| compound | case | theory | remark | result |
|---|---|---|---|---|
| hexagonal GaN | Cuᵢ defect, charge +1 | DFT-HSE06 | - | Cu self-force constant along the softest principal axis 6.8 eV/Å²; intermediate principal on-site spring constant k_mid of copper 12.0 eV/Å²; maximum principal value of the onsite force-constant tensor Φii of the copper atom 12.0 eV/Å² |
| reaction acac* → CH3C(O)CHC(CH2)O* + H* on Si-terminated IrSi(011) (axes b < a < c) | acac: acetylacetonate | optB88-vdW//rev-vdW-DF2 | not checked against measurements | energy change of the surface reaction, each species adsorbed on its own -0.17 eV |
| diffusion of the Al vacancy along the Σ3 (112)[1-10] symmetric tilt grain boundary in CsCl-type RhAl | - | DFT-PBEsol | not checked against measurements | E_seg relative to the same defect in bulk RhAl (negative = bound) 0.17 eV |
| a-SiO₂ surface at a coverage of 4.1 Si-CH₃ nm⁻² | etch step (*O)3Si(CH3) + H2O(g) → (*O)2Si(CH3)(OH) + *OH (H2O breaking the Si-O back bond), at the Si that starts bonded to O at 1.62, O at 1.64, O at 1.67 and C at 1.85 Å, whose 1.62 Å bond breaks, 1.45 nm² cell | HSE06-D3(BJ)//r²SCAN+rVV10 | one patch of a glass that a learned potential made; one site of one small amorphous model | calculated E_gap (thin slab, incl. surface states, before reaction) 6.96 eV; highest occupied orbital energy of the initial slab on the absolute vacuum scale -7.94 eV; slab conduction band minimum (CBM) including surface states, relative to vacuum, before reaction -0.98 eV; calculated thin-slab band gap including surface states at the transition state 6.88 eV |
| bare RuAl (110) substrate | N atom (bonded to 2 C and Hf, and to Ru of the surface; one of 2 alike) of intact adsorbed HfCp(NMe2)3, coverage 1.00 per nm² | RPBE ΔSCF on r²SCAN+rVV10 geometries | its lab check passed, but had no case like this; partly dissociated, with a bond stretched by over 18%; at best metastable, as a reacted form is lower | Fermi-referenced N 1s XPS binding energy calibrated to a single measured peak 398.57 eV |
| first intermediate in the aqueous cleavage of the Si-C bond of SiF3-CH3 (a cluster model of a low-k organosilicate) by water (helped by ethylenediamine) | 3 further explicit waters, etchant at 1 mol/L, associative path; at this point: adduct | B3LYP-D4/C-PCM | - | Si-C bond distance (bond to the leaving group) 1.869 Å; Si–O distance to the incoming group 1.674 Å; angle of the new bond relative to the bond to the leaving group 122 ° |
| H:Si(001)-2×1 | band of the bend of SiH bonded to three Si (4 modes per cell) at the reacting site after the step H* + H* → H2(g) (with one atom from each of two neighbouring top atoms that aren't dimerised (SiH-H and SiH-H); each site atom also has an outer H), 2.4 nm² cell | r²SCAN+rVV10 | not checked against measurements; this method's intensities are noisy on Si and Ge, and weak ones by twofold or more; the product may have lower forms | out-of-plane IR intensity per cell 0.7 km/mol |
| SiClOCH₃* → CH₃O* + SiCl* on Si-terminated TaSi₂(10-12) | - | rev-vdW-DF2 | not checked against measurements | energy change of the surface reaction, each species adsorbed on its own -0.47 eV |
| Si dangling bond backed by two O and one Si near the SiO₂/Si(001) interface (model 2) | 0.9 Å into the amorphous SiO2 from interface 1, total charge 0, reaction: Si-H → H in one of that atom's back bonds | HSE06 + transition-state theory with a kT/h prefactor | one path at one site in one model; the bonds that change differ from those named; this method missed its lab check | base-10 logarithm of the zero-point-corrected forward rate in s⁻¹ at 125 °C -18.3; base-10 logarithm of the zero-point-corrected forward rate in s⁻¹ at 400 °C -5.3; log10 of the ZPE-corrected reverse rate constant in s⁻¹ at 125 °C -3.1; log10 of the ZPE-corrected reverse rate constant in s⁻¹ at 400 °C 3.7 |
| Ti(HCl)(NH2)CpCl adsorbed on N/Ti-terminated TiN(100) | - | optB88-vdW//rev-vdW-DF2 | the same calculation in rev-vdW-DF2 missed its lab check; close to its periodic image, so may depend on the cell's size; some starts fell apart, so it may be short-lived | formation energy relative to Ti(s), CH₄(g), HCl(g), NH₃(g) and H₂(g) 1.03 eV |
| (2×2)-O/Ru(0001) (0.25 ML, hcp hollow) | O atom (bonded to C, and to Ru of the surface) of intact adsorbed benzaldehyde, coverage 0.99 per nm² | RPBE ΔSCF on r²SCAN+rVV10 geometries | its lab check passed, but had no case like this; a bond of the surface opens | Fermi-referenced O 1s XPS binding energy calibrated to a single measured peak 530.37 eV |
| bare NiAl (110) substrate | Ti atom (bonded to 4 O, and to Ni of the surface) of intact adsorbed Ti(OMe)4, coverage 1.08 per nm² | PBEsol ΔSCF on r²SCAN+rVV10 geometries | its lab check passed, but had no case like this; its calibration, in a metal, may not carry over; less sure for a transition metal in a compound | Fermi-referenced Ti 2p3/2 XPS binding energy calibrated to a single measured peak 455.40 eV |
| Si0.5Ge0.5(100)-(2×1), with one Cl on each dimer atom | recoil ejection of Cl from the surface, kick 50° from the outward normal at a random open azimuth to the Cl atom, which has 1 Cl-Ge bond to the surface and is outermost, 1.22 nm² cell at 0 K | PBEsol on r²SCAN geometries | not checked against measurements | energy to remove a neutral Cl atom to infinity without relaxation 3.80 eV |
| amorphous Al2O3 with 7.2 OH per nm² | reaction [C6H5S]* + Mo(CO)6 → [C6H5S]Mo(CO)5* + CO at a full inhibitor layer of benzenethiol (bound by PhSH + OH* → C6H5S* + H2O; 2.7 per nm²), less one molecule per cell,, 1.11 nm² cell, gas at 10 Pa | transition-state theory on optB88-vdW//r²SCAN+rVV10 | not checked against measurements; one patch of a glass that a learned potential made; the slab has a lower form; with estimated vibrations | Ea(from adsorbed state, 250 °C) in the Arrhenius rate law 1.03 eV; log10 of the surface reaction rate constant relative to the adsorbed state, k in s⁻¹, T = 250 °C 3.2; log10 of the rate constant of the reverse reaction in s⁻¹ at 250 °C 6.8; log10 of the probability of reaction per gas-surface collision at 250 °C -6.9 |
| gas-phase dissociative electron attachment e⁻ + MoO2Cl(OEt) → MoO2Cl + OEt⁻ | - | ωB97M-V//ωB97X-D3(BJ) | not checked against measurements | thermodynamic threshold (T = 0 K) 2.51 eV |
| interstitial H in a non-crystalline In-Ga-Zn mixed oxide (In:Ga:Zn = 1:1:4 by moles of metal) | mean over samples | HISS | a learned potential made the glass; the activation energy is too high, to judge by measurements | long-range Em from the lowest-energy site in the +1 charge state 1.47 eV |
| HfO₂ (Pca2₁) | (011) film at 0% biaxial strain | DFT-PBEsol | not checked against measurements | unit-cell parameter a 5.228 Å; b-axis length 5.018 Å; lattice constant c 5.041 Å |
| reaction Mo((CH3)3CN)2(CH3)Cl* + H* → Mo((CH3)3CN)2Cl* + CH4* on Mo(110) | - | rev-vdW-DF2 | this method missed its lab check; a ligand is bound by another atom than usual; further bonds break past the saddle | activation energy relative to the separately adsorbed reactants 1.10 eV |
| amorphous InGaZnO4 | O atom (neighbours Ga at 1.89 Å (which has 4 O), Zn at 1.96 Å (4 O), Zn at 1.99 Å (4 O), Zn at 2.00 Å (4 O)), defect-free, quenched sample 6, 1 eV broadening, energy scale calibrated to ZnO's measured peak | r²SCAN with a full core hole | such values missed their lab check; a learned potential made the glass | O K-edge absorption onset at a cross section of 0.25 Mb 533.12 eV; intensity-weighted mean energy of the O K-edge absorption (528–548 eV) 538.73 eV; E_peak (O K-edge XAS, peak 1 of 2) 535.3 eV; O K-edge photoabsorption peak location (no. 2 of 2) 543.8 eV |
| gas-phase reaction Nb(NtBu)Cl3 → Nb(NtBu)Cl2 + Cl | - | r²SCAN-D4//PBE0-D3(BJ) | not checked against measurements | bond dissociation enthalpy (BDE) at 298 K 454.8 kJ/mol |
| ion-pair production in the gas phase (e + ZrF(OH)₂ → Zr(OH)₂⁺ + F⁻ + e) | - | ωB97M-V//ωB97X-D3(BJ) | not checked against measurements | thermodynamic threshold (T = 0 K) 9.72 eV |
| gas-phase dissociative ionization e⁻ + Sb(NMe2) → Sb⁺ + NMe2 + 2 e⁻ | - | ωB97M-V//ωB97X-D3(BJ) | not checked against measurements; a ground state's spin is unsure; an atom's spin-orbit lowering may be too small | thermodynamic threshold (T = 0 K) 10.46 eV |
| amorphous HfSiO4 | one N2 molecule, at one cell's bottleneck, centred 1.55 Å from the nearest atom of the undisturbed glass, closest contact N to O 2.42 Å | rev-vdW-DF2 on r²SCAN+rVV10 geometries | not checked against measurements; a learned potential made the glass; bonds of the glass change; what the saddle joins is unconfirmed; the top is approximate, as no saddle converged | energy barrier for permeation from the gas phase to the highest saddle point on the most favourable path through the glass 1.97 eV; diffusion energy barrier ΔE_diff (top of the easiest pathway through the glass, with the lowest-energy site as zero) 1.89 eV |
| gas-phase reaction GaCl2Br → GaCl2 + Br | - | a collision-limit estimate on PBE0-D3(BJ) | not checked against measurements | log10 k∞ (s⁻¹), upper bound, 200 °C -20.8; log10 k∞ (s⁻¹), upper bound, 300 °C -14.3; log10 k∞ (s⁻¹), upper bound, 400 °C -9.7 |
| hexagonal CdSe | Al_Cd defect, with the pure elements as reservoirs | DFT-HSE06 | not checked against measurements | energy of defect formation with the Fermi level at the gap centre -1.06 eV; ground-state defect charge for EF − EV = Eg/2 1 e; formation energy at the VBM for charge state +1 -1.85 eV |
| water-solvated [Hf(C₃H₆NO₂)(OH)₃(H₂O)] complex | distorted octahedral, singlet, ligand bound by 1 amine N and 1 carboxyl O; ligand, in any protonation state: L-alaninate | B3LYP-D4/C-PCM with no outer waters | - | Hf–O(carboxyl) distance 2.151 Å; d(Hf–N_amine) 2.386 Å; minimum hafnium–oxygen bond length to an OH ligand 2.000 Å; greatest hafnium–oxygen distance to coordinated OH⁻ 2.020 Å; d(Hf–OH2) 2.355 Å |
| ZrO₂(-111) (monoclinic, clean surface) | surface Zr atom (bonded to 6 O, and to F of the adsorbate; 1.4 Å below the adsorbate-free surface's top heavy atom) beside intact adsorbed hexafluoroacetylacetone (enol), coverage 0.75 per nm² | HSE06 ΔSCF on r²SCAN+rVV10 geometries | its lab check passed, but had no case like this; its calibration, in a metal, may not carry over; at best metastable, as a reacted form is lower; less sure for a transition metal in a compound | BE(Zr 3d5/2) relative to E_vac of the surface prior to adsorption (single-line experimental calibration) 186.95 eV |
| gas-phase fragmentation of CHFCl₂⁺ to F⁺ and neutral CHCl₂ | - | ωB97M-V//ωB97X-D3(BJ) | not checked against measurements | dissociation energy (T = 0 K) 10.82 eV |
| amorphous indium zinc oxide with an atomic In:Zn ratio of 1:5 | O atom (of those within 4 Å) whose 1s level changes most at interstitial H (charge -1) | LAK ΔSCF on r²SCAN geometries | not checked against measurements; a learned potential made the glass; without the cell's charged background, about 0.2 eV higher per unit of positive charge; most sites probably have a lower form | mean shift in O 1s core-electron binding energy (ΔCEBE) across 8 sites, measured from the oxygen average in the defect-free film -0.14 eV; lowest O 1s core-level shift among 8 sites, relative to the mean O 1s binding energy of the defect-free film -0.51 eV; shift in O 1s core-electron binding energy (ΔCEBE) from the O average of the film without defects, maximum of 8 sites 0.40 eV |
| thermal ALD of CuAl2 on Al-terminated θ-CuAl2(001) from Cu(hfac)(vtms), then Al(C2H5)3 | doses: 10 Pa for 2 s then 100 Pa for 10 s, with 5 s purges, hfac: hexafluoroacetylacetonate, vtms: vinyltrimethylsilane, SiC5H12 | a mean-field microkinetic model on RPBE//rev-vdW-DF2 (worse than guessing on published processes) | this model missed its lab check; the model has no sink for the precursor's carbon, so any that stays limits growth; saturation is unsure, as dense layers rebuild the surface; no growth of CuAl2, with solid C favoured; that may be false, as this functional puts deposition too far uphill; not yet steady | net Al growth per cycle at 400 °C 0.014 atoms/nm²; net Cu growth per cycle at 400 °C 0.00 atoms/nm² |
| the gas-phase ligand exchange PtCl2(CO)2 + SiH2Cl2 → PtHCl(CO)2 + SiHCl3 | - | ωB97M-V//ωB97X-D3(BJ) | not checked against measurements | enthalpy change from reactants to products at 298 K -76.6 kJ/mol; ΔG of reaction at 100 °C and 1 bar -80.1 kJ/mol; ΔG of reaction at 200 °C and 1 bar -81.1 kJ/mol; ΔG of reaction at 300 °C and 1 bar -82.2 kJ/mol; ΔG of reaction at 400 °C and 1 bar -83.3 kJ/mol |
| amorphous In-Ga-Zn oxide (In:Ga:Zn = 1:2:1) | O atom (bonded to 1 In, 1 Ga and 1 Zn; 2.92 Å from the defect) at an O vacancy (charge 0; the missing O was bonded to 1 In, 2 Ga and 1 Zn; nearest metals In at 1.4 Å, Ga at 1.8 Å, Zn at 2.5 Å, Ga at 2.5 Å and Ga at 3.5 Å) | HSE06 on r²SCAN geometries | such values missed their lab check; a learned potential made the glass | ¹⁷O QCC (C_Q) 4.53 MHz |